{"formula": "SiH2I adsorbed on (112)-oriented, Si-terminated tetragonal MoSi2 after prior adsorption of 8.1 Cl atoms/nm²", "case": "surface cell area 1.24 nm²", "xc": "RPBE//rev-vdW-DF2", "remark": "the same calculation in rev-vdW-DF2 missed its lab check on clean surfaces; the surface itself rearranges; the layer rearranges into a lower form than its reference; the layer has a lower arrangement that the search missed; may include a further rebuilding of the surface", "ΔE_form with SiH4, HI and H2 gases as the energy reference [eV]": 0.84, "change in adsorption energy relative to the clean surface (positive = weaker binding) [eV]": 1.97}